Computed values

Calculations on the orthorhombic In2GaPAs2(100) surface [Imm2] (t_film = 4.2 Å) with PW91 (remark: doubtful: it includes the strain energy of another functional's geometry) yield a surface energy per unit area of 0.41 J/m2. With PET-OMat-S (machine-learned potential), we obtain for the (110) surface of CsRbPtCl6 [F-43m] (7.4 Å film) a surface energy per unit area of 0.07 J/m2.